First-principles data

DFT-PBE gives Pb2SbTaO6 [Pmm2, No. 25] (remark: doubtful: it includes the strain energy of another functional's geometry) an E_f of -1.6 eV per atom.

PW91 predicts that SnReS2Se2 [P3m1, No. 156] (remark: doubtful: it includes the strain energy of another functional's geometry) has an E_f of -0.1 eV per atom.

PET-MAD-S 1.6 (machine-learned potential) gives NaLi2F3 [P2/m] an E_f of -3.1 eV per atom.

rev-vdW-DF2 predicts that Zn2Ge3Sn3O8 [P4mm] has an E_f of -1.3 eV per atom.